HSE gives the Ni interstitial (Niᵢ) in monoclinic hafnium oxide in P2₁/c (M_tot = 1 μ_B at q = +3, M_tot = 0 μ_B at q = +2) (remark: the host also self-traps holes; such energies were too low in their lab check) a vertical optical transition energy for hole ionization at q = +3 of 1.48 eV.
HSE06 ΔSCF on r2SCAN+rVV10 geometries predicts that a surface O atom (bonded to H and Si, and to B of the adsorbate; donating an H bond to O; 0.2 Å below the adsorbate-free surface's top heavy atom) beside intact adsorbed BH3 on α-quartz SiO₂(0001) with a geminal silanol density of 9.7 nm⁻² (areal coverage of 0.70 per square nanometer) (remark: its lab check passed, but had no case like this) has an O 1s binding energy (referenced to the vacuum level of the adsorbate-free surface, calibrated to one measured line) of 539.17 eV and an O 1s core-level shift with respect to the substrate line of 1.19 eV.
LAK on r2SCAN geometries predicts that a Ga atom (bonded to 5 O; to 4 O without the defect; 3.25 Å from the defect) at an O vacancy with one H 4.0 Å away (charge -1; as H on metal; the missing O was bonded to 2 In and 2 Zn; the metals nearest to the vacant site are In at 1.3 Å, In at 1.7 Å, In at 2.8 Å, Zn at 3.8 Å and Ga at 3.8 Å) in amorphous In-Ga-Zn oxide (In:Ga:Zn = 3:1:2) (remark: such values missed their lab check; a learned potential made the glass; metals trap two of the electrons, and in HSE06 such forms are almost never as stable as charge +1) has a C_Q (e²qQ/h) of ⁷¹Ga of -15.7 MHz.
r2SCAN on HSE06 geometries predicts that Ge-site Hf adjacent to Ge-site Hf (Hf(Ge)–Hf(Ge)) in quartz-type germanium dioxide (charge +1, spin 1/2, about C1 symmetry, nucleus: O with 2 Hf at 2.09 to 2.13 Å, with the most spin) (remark: a lower, rearranged state exists; in a test radical the isotropic part was over 25% off the all-electron value) has a Fermi contact hyperfine coupling a_iso of ¹⁷O of -90.5 MHz and an anisotropic ¹⁷O hyperfine coupling constant b (A∥ = a + 2b) of -117 MHz.
r2SCAN+rVV10 gives HfO₂:Ba (6.25 cat%) in the monoclinic P21/c phase with compensating V_O on 3.12% of sites (epitaxially strained to the (111) plane of the polar phase at +2% biaxial strain, in its own lowest-energy orientation, single Hf₃₀Ba₂O₆₂ SQS) (remark: the monoclinic phase is strongly distorted) a Ba effective coordination number of 7.0, an average bond length l_av of Ba of 2.669 Å, a Hf effective coordination number of 5.9, an average bond length l_av of Hf of 2.106 Å, an O effective coordination number of 3.0 and an average bond length l_av of O of 2.109 Å.
harmonic transition-state theory on rev-vdW-DF2 predicts that the reaction IrCl(CO)3* → IrCl(CO)2* + CO* on Si-terminated IrSi(011) (axes b < a < c) precovered with 7.6 Si per nm² (1.57 nm² cell) (remark: this method missed its lab check on clean surfaces' barriers; an adsorbed state may be short-lived; it may split as it lands; only an estimate, as no saddle converged; may be too fast, as any rise to the separated fragments isn't counted) has a 200 °C forward rate constant, log10(k/s⁻¹) of 8.3, a 300 °C forward rate constant, log10(k/s⁻¹) of 9.6 and a 400 °C forward rate constant, log10(k/s⁻¹) of 10.5.
GGA-PBEsol gives Ag migration by the interstitial mechanism in HfSiO4 in I41/amd (path: the lowest for long-range travel along one line, charge 0) (remark: a rival form or path lies close; the supercell may bias an open shell's anisotropy; not checked against measurements) a dE_m/dε for in-plane biaxial strain, (001) plane (ε > 0 in tension) of 14 meV/% and a slope of the hopping barrier versus tensile strain for uniaxial loading along [100] of 7 meV/%.
HSE predicts that a N vacancy adjacent to B-site Mg (V(N)–Mg(B)) in cubic boron nitride (charge +1, spin 1/2, about C3v symmetry, nucleus: B with 4 N at 1.55 to 1.57 Å, 2.56 Å from the atom with the most spin, mean of 3 alike) (remark: in a test radical the isotropic part was over 25% off the all-electron value) has a smallest-magnitude principal value of the ¹¹B hyperfine tensor of 1.61 MHz, a principal ¹¹B hyperfine coupling constant with the second-largest absolute value of 1.65 MHz, a boron-11 HFC principal value (largest in magnitude) of 3.83 MHz and a core contribution to A_iso(¹¹B) of -0.14 MHz.
r²SCAN predicts that a N vacancy adjacent to Si-site Ge (V(N)–Ge(Si)) in β-silicon nitride in P6₃/m (q = +3, N site (3 × Si, 1.73 Å)) (remark: such values missed their lab check; the frozen core may make Si's shifts 10 to 20% too large) has a Si 2p binding-energy shift from the defect-free crystal in the initial-state approximation (average of 2 atoms 3.2 Å from the defect center) of 2.21 eV and a Si 2p binding-energy shift from the defect-free crystal in the initial-state approximation (average of 2 atoms 3.5 Å from the defect center) of 1.37 eV.
r2SCAN+rVV10 predicts that the etch step (*Si)2SiBr2 → the surface without it + SiBr2(g) (SiBr2 leaving; once the site has reacted with 1 HBr) on H/Si(100)-(2×1) with H-Si-Si-H dimers (cell area 1.18 nm²) (remark: this method missed its lab check on barriers; a lower path may exist; the products lie above the transition state; the saddle covers only part of the step) has an E_a of 2.34 eV and an effective barrier (largest energy rise from an earlier to a later state along the pathway, including desorption) of 3.39 eV.
RPBE on r2SCAN geometries gives Rh diffusion by exchange with a vacancy in titanium nitride in Fm-3m (substitutional on the Ti site, paired with V_Ti) (remark: not checked against measurements) a solute–vacancy binding energy (positive = attractive) of 0.31 eV.
r²SCAN predicts that Mn substituting for Si at the (114)[1-10] symmetric tilt grain boundary in C11b MoSi2 (substituting for Si 0.2 Å from the boundary plane, one solute atom per 0.81 nm²) (remark: not checked against measurements) has a segregation energy E_seg (zero: solute substituting in bulk MoSi₂, negative: bound) of -1.58 eV.
HISS gives an O vacancy adjacent to Ga-site Li (V(O)–Li(Ga)) in monoclinic gallium oxide (4 O around the Ga site (mean 1.84 Å) and 3 Ga around the O site (mean 1.91 Å), M = 1 μ_B for charge +1, 0 μ_B for charge 0) a ΔQ (+1/0) of 2.59 amu^½ Å and a maximum atomic displacement between charge states +1 and 0 of 0.18 Å.
r2SCAN+rVV10 gives the etch step (*C)3Si• + FNO(g) → (*C)3SiF + NO(g) (the dangling bond taking F from FNO) on H/4H-SiC(0001) at a coverage of one H on every surface Si site (cell area 0.98 nm²) (remark: on the hexagonally stacked one of this polytype's two terraces) a change in zero-point energy upon adsorption, before reaction of 0.04 eV and a ZPE correction to the reaction energy (separated reactants → separated products) of 0.01 eV.
LDA on r2SCAN+rVV10 geometries predicts that a freestanding ZrO₂ membrane with (111) faces and 6 cation layers, derived from the polar oIII polymorph (Pca2_1) (polar axis c, with 1 × (OH⁻ added on the positive face and H⁺ added on the negative face), doped with 1 Ti for Zr per 46 Å² cell, dopants in the middle layers) (remark: not checked against measurements) has a solution energy with chemical potentials set by rutile TiO₂ and m-ZrO₂ of 0.447 eV per Ti.
ωB97M-V/SMD//B3LYP-D4 gives the aqueous cleavage of the In-O bond of InF2(H2O)-OIn(OH)2(H2O) (a cluster model of In2O3) by HF with H3O⁺ (3 further explicit waters, etchant at 1 mol/L, its parts already together, an alternative to the lowest path found, a path on which the metal first binds the new group) (remark: this method missed its lab check; the metal has fewer neighbors than in many solids, so may react far more easily than its film; the metal may hold too few waters; ωB97M-V's barriers on metals are below measured ones; forms with a further bridge, which can be much lower, were left out) an activation free energy at 25 °C (largest rise from the reactants or any earlier minimum) of 54.8 kJ/mol.
r²SCAN gives GaP (F-43m) with 6.25% of the Ga atoms replaced by Mg (1.5×10²¹ cm⁻³) (periodically repeated neutral dopants, lattice constants fixed at the undoped r2SCAN values, no SOC) (remark: not checked against measurements) a valence band maximum relative to the Fermi level of 0.292 eV and a conduction band minimum relative to the Fermi level of 2.152 eV.
rev-vdW-DF2//r2SCAN+rVV10 gives the reaction Mo(CO)6 → Mo(CO)5* + CO* (dissociative adsorption) on clean tantalum (110) surface (1.23 nm² supercell) (remark: not checked against measurements) an adsorption energy of the reactant before it reacts (negative values mean binding) of -8.67 eV, an E(product) − E(separated reactants) of -7.54 eV and a product energy referenced to the separated reactants, at the energetically preferred site found of -8.30 eV.
r²SCAN gives the W interstitial (Wᵢ) in alpha-alumina in R-3c (M_tot = 1 μ_B at q = +1, M_tot = 0 μ_B at q = 0) (remark: this method missed its lab check) a charge-state transition level (+1/0) referenced to the VBM of 5.45 eV and a charge-state transition level (+1/0) under the CBM of 1.70 eV.
HSE06 on r2SCAN geometries gives an O atom (bonded to 1 In, 1 Ga and 2 Zn; 2.26 Å from the defect) at interstitial H (charge -1; as a hydroxyl; nearest metals Zn at 2.4 Å, Zn at 2.4 Å, Ga at 2.8 Å, In at 2.9 Å and Ga at 3.0 Å) in amorphous In-Ga-Zn-O (In:Ga:Zn = 2:1:1) (remark: such values missed their lab check; a learned potential made the glass; it may ionize in a larger cell; metals trap two of the electrons, and in HSE06 such forms are almost never as stable as charge +1) a C_Q(¹⁷O) of 4.21 MHz.
LDA on r2SCAN+rVV10 geometries predicts that a freestanding Hf₀.₅Zr₀.₅O₂ membrane with (011) faces and 12 cation layers, derived from the polar oIII polymorph (Pca2_1) (c as the polar axis, Hf layers alternating with Zr layers, 37 Å² surface cell with 3 H₂O added to each side and 1 H⁺ removed from the positive side and placed on the negative side) (remark: not checked against measurements; the bare film is only metastable) has an energy change per cell on H₂O uptake, relative to the bare film (negative if favourable) of -12.421 eV.
LAK on r2SCAN geometries gives an O atom (bonded to 2 Ga and 1 Zn; 2.46 Å from the defect) at interstitial H (charge +1; as a hydroxyl; nearest metals Ga at 2.3 Å, Zn at 2.4 Å, Ga at 2.5 Å, Ga at 2.5 Å and Zn at 2.6 Å) in amorphous Ga-Zn oxide (Ga:Zn = 2:1) (remark: such values missed their lab check; a learned potential made the glass) a C_Q(¹⁷O) of 5.05 MHz.
r²SCAN predicts that a Ga atom (bonded to 4 O at 1.82 to 1.89 Å) in amorphous GaZnO_x (Ga/Zn = 1/5) (no defects, quench #4) (remark: such values missed their lab check; a learned potential made the glass) has a C_Q (e²qQ/h) of ⁷¹Ga of 18.2 MHz and an asymmetry η_Q of the quadrupole coupling tensor of 0.32.
RPBE//rev-vdW-DF2 predicts that the reaction 5 Ti(N(CH3)2)4(g) + 3/2 Si3H8(g) → Ti5Si3(s) + 20 CH3NCH2(g) + 13 H2(g) + 3/2 SiH4(g) (remark: this method missed its lab check, putting depositions too far uphill) has a reaction energy without zero-point or thermal corrections of 21.39 eV, a thermodynamic driving force as ΔG of reaction at 200 °C, each gas at 1 bar of -0.29 eV, a thermodynamic driving force as ΔG of reaction at 300 °C, each gas at 1 bar of -4.07 eV and a thermodynamic driving force as ΔG of reaction at 400 °C, each gas at 1 bar of -7.88 eV.